First-principles data

| Compound | System | Functional | Remark | Result |
|---|---|---|---|---|
| [Ru(C10H13N2O8)(H2O)] in water | octahedral, doublet, ligand bound by 2 amine N and 3 carboxyl O, protonated at carboxyl O; ligand, in any protonation state: ethylenediaminetetraacetate | ωB97M-V/SMD//B3LYP-D4 with no outer waters | - | IAO partial charge of Ru 1.23 e; intrinsic atomic orbital charge on the ethylenediaminetetraacetate ligand -1.34 e; IAO charge on the water ligand 0.11 e; most positive IAO partial charge among the hydrogen atoms 0.439 e; spin population at the Ru center 0.91 |
| Al2O3/Si(001) | O atom (bonded to 3 Al at 1.76 to 1.99 Å; 2.4 Å from the defect's centre; 5.1 Å into the amorphous Al2O3 from the interface) at an O vacancy (charge 0; 6.7 Å into the amorphous Al2O3 from the interface) in a stack | hybrid DFT (HSE06) | one small model of the interface; includes a wider rearrangement of the stack | net charge on O from ground-state IAO population analysis -0.90 e |
| BPSG with an atomic ratio B:P:Si = 3:2:14 (modeled as Si28B6P4O75) | reaction B-O + HBr → B-Br + H-O of one molecule with one B-O bond, single site chosen for a low-energy product: bond length 1.35 Å, B under attack bound to 3 O, departing O bound to 1 B and 1 Si with a bond angle of 134° | rev-vdW-DF2 on r2SCAN+rVV10 geometries | the same calculation in r2SCAN+rVV10 missed its lab check on reaction energies; the glass is a bond-switching model; the attacked bond doesn't fully break | E(product) − E(empty glass) − E(free molecule) -0.21 eV |
| (110) face of bare copper | ordered monolayer of the carboxylic acid C7H6O2 (R-COOH → RCOO* + ½ H2, R = phenyl), molecules packed at 4.46 per nm², 2 to a cell | r2SCAN+rVV10 on rev-vdW-DF2 geometries | not checked against measurements | work function of the bare surface 4.56 eV |
| interstitial H near the interface of SiO2 on Si(001) | 1.2 Å into the Si from interface 1, bonded to 2 Si at charge +1, bonded to 1 Si at charge -1 | HISS | one site in one model; shallow levels aren't counted | thermodynamically stable charge state with the Fermi level at the Si valence band maximum 1 e; thermodynamically stable charge state for EF at the Si CBM -1 e |
| aqueous cleavage of the Sn-O bond of Sn(OH)3-OZn(OH)(H2O)2 (a cluster model of an oxide of In, Ga, Zn or Sn, such as IGZO or ITO) by acid hydrolysis with H3O⁺ | reactants plus 3 explicit H2O, etchant conc. 1 M, hydrolysis route | ωB97M-V/C-PCM//B3LYP-D4 | this method missed its lab check; includes the metal's uptake of water; the metal may hold too few waters; forms with a further bridge, which can be much lower, were left out | G_rel of the reactant complex (RC) at 25 °C, with the infinitely separated reactants set to zero -161.1 kJ mol⁻¹; free energy of the activated complex relative to the isolated reactants, Sn-O rupture and H transfer, 25 °C -109.3 kJ mol⁻¹; relative Gibbs energy of the post-reaction complex (25 °C, separated reactants as zero) -132.9 kJ mol⁻¹ |
| non-crystalline Ga2O3 | O atom (bonded to 3 Ga; 2.50 Å from the defect) at an O vacancy holding one H (charge +1; as H on metal; the missing O was bonded to 3 Ga; nearest metals Ga at 1.7 Å, Ga at 1.9 Å, Ga at 2.8 Å, Ga at 2.9 Å and Ga at 3.2 Å) | DFT (r2SCAN) | not checked against measurements; a learned potential made the glass; without the cell's charged background, about 0.2 eV higher per unit of positive charge; with the core hole its sign may differ | initial-state contribution to the O 1s binding energy shift from the average over O atoms in the defect-free film -0.19 eV; initial-state ΔBE(O 1s) vs. the same atom without the defect 0.33 eV |
| reaction Rh(Cp)* → Rh(cyclo[CCHCHCHCH])* + H* on Al/Rh-terminated RhAl(110) precovered with 3.0 Cl per nm² | cell cross-section 1.01 nm^2 | RPBE//rev-vdW-DF2 | - | activation barrier relative to the adsorbed reactant 1.61 eV; reverse activation energy relative to the separately adsorbed products 0.74 eV |
| a bilayer of MoSiGeN4 (N-Ge-N-Mo-N-Si-N from the bottom) on WSi2N4 in AbBcBbA AbBcBbA stacking | sites lettered from the bottom, anions in capitals, strained to a common lattice | rev-vdW-DF2 | not checked against measurements | total energy relative to AbBcBbA BcCaCcB stacking 59.44 meV per unit cell; interlayer spacing d (between the facing atomic planes) 3.442 Å; electrostatic potential jump from the vacuum below to the vacuum above 554.8 mV |
| Al2O3(1-102) (α phase, clean surface) | ordered monolayer of the amine C8H19N (R-NH2 → RNH2*, R = octyl) | optB88-vdW on rev-vdW-DF2 geometries | not checked against measurements; a small difference, which magnifies errors | ΔE per added molecule (2.74 → 4.11 molecules/nm², ΔE < 0 favorable) -2.8 eV |
| tetragonal (P42/nmc) Hf0.25Zr0.75O2 with Gd on 6.25% of the cation sites and compensating vacancies on 1.56% of the O sites | stress-free, one quasi-random Zr23Hf7Gd2O63 cell | r2SCAN+rVV10 | not checked against measurements | minimum pseudocubic lattice parameter 5.100 Å; second-longest pseudocubic lattice parameter 5.108 Å; length of the longest pseudocubic cell edge 5.183 Å |
| w-AlN | Si_Al-Y_Al complex, charge +1, C1 symmetry, atom: the defect's Si, with 4 N as neighbours | DFT (r2SCAN) | - | largest eigenvalue of the on-site force-constant matrix (all other atoms held fixed) 35.6 eV/Å²; self-force constant along the middle principal axis with the rest of the lattice frozen 32.2 eV/Å²; on-site IFC (softest axis, other atoms fixed) 28.8 eV/Å² |
| α-CaF2 | V_F-V_F complex, lowest-energy configuration for each charge state | hybrid DFT (HSE06) | the supercell may bias an open shell's anisotropy; a doubtful electronic state; not checked against measurements | thermodynamic transition level ε(+1/0) relative to the valence band maximum at a hydrostatic volumetric strain of -1.5% 7.424 eV; thermodynamic transition level ε(+1/0) relative to the valence band maximum at a hydrostatic volumetric strain of +1.5% 7.405 eV; charge transition level ε(+1/0) relative to the VBM at -2% biaxial strain in the (001) plane, most favorable defect orientation 7.356 eV; charge transition level ε(+1/0) relative to the VBM at +2% biaxial strain in the (001) plane, most favorable defect orientation 7.247 eV; defect level E(+1/0) − Ev in the most stable orientation, uniaxially stressed along [110] to -1% strain 7.411 eV; defect level E(+1/0) − Ev in the most stable orientation, uniaxially stressed along [110] to +1% strain 7.389 eV |
| (111) face of bare palladium | ordered monolayer of the amine C4H11N (R-NH2 → RNH2*, R = butyl), molecules packed at 5.09 per nm², 1 to a cell | BEEF-vdW on rev-vdW-DF2 geometries | not checked against measurements; r2SCAN+rVV10's magnetism here may be an artefact | per-molecule reaction energy ΔEr (from the uncoated surface and gaseous reactant, ΔEr < 0 favorable) -0.61 eV; work function of the bare surface 5.48 eV |
| reaction Rh(hfac)(CO)2* → Rh(CO)2* + hfac* on Rh(211) precovered with 1.1 hfac per nm² | 1.78 nm² cell, hfac: hexafluoroacetylacetonate | RPBE//rev-vdW-DF2 | DFT didn't follow the whole path; the reactant is unbound in this method, so this means little | activation barrier relative to the adsorbed reactant 0.42 eV |
| P-substituted ZnTe (F-43m, 1.56% P occupancy on the Te site, 2.8×10²⁰ cm⁻³) | periodic impurity array (q = 0), undoped r2SCAN+rVV10 latt. params., w/o SOC | TASK on r2SCAN geometries | not checked against measurements | impurity potential seen by holes 0.14 eV from EV at a crystal momentum transfer of 0.45 Å⁻¹ (rms matrix element × V_cell) 21 eV Å³ |